{"compound": "AsIn5Sb4", "space_group": "R-3m, no. 166", "method": "PET-MAD-S 1.6 (machine-learned potential)", "modulus of rigidity (Hill average) [GPa]": 25.93, "aggregate Young's modulus Y (VRH) [GPa]": 66.83, "C11 [GPa]": 84.85, "C12 [GPa]": 31.58, "C13 [GPa]": 41.69, "C33 [GPa]": 74.42}